H-covered Si(110), band of the Si-H stretch of SiH bonded to Ge and two Si (2 modes per cell) at the reacting site before the step H* + H* → H2(g) (at two bonded surface atoms (Si-H and Ge-H)), 1.3 nm² cell by rev-vdW-DF2 -> harmonic wavenumber (intensity-weighted mean) 2075 cm-1
α-quartz SiO2 in P3221, Hf on Si's site next to interstitial H, charge -1, C1 symmetry, local vibrational mode: the highest of 4, mainly a stretch of Hf-H by RPBE at r²SCAN's lattice -> harmonic wavenumber (72-site cell, one k-point) 1631 cm-1
wurtzite gallium(III) nitride, boron incorporated on the gallium sublattice (BGa), charge 0, C3v symmetry, local vibrational mode: the 3rd highest of 4, 2-fold degenerate, in a phonon gap by PBEsol at r²SCAN's lattice (remark: its lab check passed, but had no case like this) -> harmonic wavenumber 443 cm-1
gaseous CoH2Cl⁺, quartet, rearranged, cation of: chlorodihydridocobalt by ωB97X-D3(BJ) -> harmonic wavenumber (mode 1 of 6 in ascending order) 81 cm-1, harmonic wavenumber (mode 2 of 6 in ascending order) 194 cm-1, harmonic wavenumber (mode 3 of 6 in ascending order) 496 cm-1, harmonic wavenumber (mode 4 of 6 in ascending order) 747 cm-1, harmonic wavenumber (mode 5 of 6 in ascending order) 1086 cm-1, harmonic wavenumber (mode 6 of 6 in ascending order) 3937 cm-1
baddeleyite-type hafnium dioxide, carbon–nitrogen defect pair (CO–NO), charge +1, at a 3-fold site of O, C1 symmetry, local vibrational mode: the only one, mainly a stretch of N-C by DFT (r2SCAN) (remark: its lab check passed, but had no case like this) -> harmonic wavenumber 1465 cm-1, harmonic wavenumber (¹⁵N in place of ¹⁴N at the defect's N) 1444 cm-1, harmonic wavenumber (¹³C in place of ¹²C at the defect's C) 1432 cm-1
β-Si₃N₄(0001) with 6.0 NH₂/nm² and 6.0 NH/nm², band of the wag of NH2 bonded to two Si (one mode per cell) at the reacting site before the step N-MoF5* + NH3 → N-MoF4(NH2)* + HF (earlier: MoF6 binds at N-H and loses F as HF; one surface proton had also moved), 1.5 nm² cell by rev-vdW-DF2 (remark: such values missed their lab check in r2SCAN+rVV10) -> harmonic wavenumber 1236 cm-1
IGZO in P2/m, silicon–zinc defect pair (SiGa–ZnGa), Ga and Zn ordered in rows, charge 0, C1 symmetry, local vibrational mode: the 4th highest of 4 by DFT (r2SCAN) (remark: its lab check passed, but had no case like this) -> harmonic wavenumber 792 cm-1, harmonic wavenumber (³⁰Si in place of ²⁸Si at the defect's Si) 785 cm-1
bare germanium (001) surface with a 2×1 reconstruction, band of the umbrella of SiH3 bonded to Si (one mode per cell) at the reacting site after the step Si2H6(g) → Si2H5* + H* (at neighbouring atoms of two dimers in one row (bare Ge and bare Ge)), 2.6 nm² cell by r²SCAN+rVV10 (remark: the product may have lower forms) -> harmonic wavenumber 849 cm-1, harmonic wavenumber with D in place of H 632 cm-1